Calculated properties

wurtzite-stannite Cu2MgSiSe4, Re_Si, sublattice concentration 1/4; PET-OMat-S (machine-learned potential); substitutional energy 2.81 eV